Calculated properties

pair of neutral Cs and Re atoms in vacuum, lowest-energy state found, classical scattering from the repulsive branch, as a function of c.m. collision energy
functional: scalar-relativistic PBE0
remark: not checked against measurements
momentum-transport cross section for collisions at 100 eV: 5.84 Å²
momentum-transport cross section for collisions at 300 eV: 3.81 Å²
momentum-transport cross section for collisions at 1000 eV: 2.19 Å²
momentum-transport cross section for collisions at 3000 eV: 1.23 Å²

pair of neutral Mn and Rh atoms in vacuum, lowest-energy state found, classical scattering from the repulsive branch, as a function of c.m. collision energy
functional: scalar-relativistic PBE0
remark: not checked against measurements
momentum-transport cross section for collisions at 100 eV: 3.68 Å²
momentum-transport cross section for collisions at 300 eV: 2.38 Å²
momentum-transport cross section for collisions at 1000 eV: 1.36 Å²
momentum-transport cross section for collisions at 3000 eV: 0.726 Å²

pair of neutral H and Se atoms in vacuum, lowest-energy state found, classical scattering from the repulsive branch, as a function of c.m. collision energy
functional: scalar-relativistic Hartree-Fock
remark: not checked against measurements
momentum-transport cross section for collisions at 100 eV: 0.922 Å²
momentum-transport cross section for collisions at 300 eV: 0.395 Å²
momentum-transport cross section for collisions at 1000 eV: 0.138 Å²
momentum-transport cross section for collisions at 3000 eV: 0.0438 Å²

pair of neutral Zr and Cs atoms in vacuum, lowest-energy state found, classical scattering from the repulsive branch, as a function of c.m. collision energy
functional: scalar-relativistic LDA
remark: not checked against measurements
momentum-transport cross section for collisions at 100 eV: 5.84 Å²
momentum-transport cross section for collisions at 300 eV: 3.60 Å²
momentum-transport cross section for collisions at 1000 eV: 1.93 Å²
momentum-transport cross section for collisions at 3000 eV: 1.03 Å²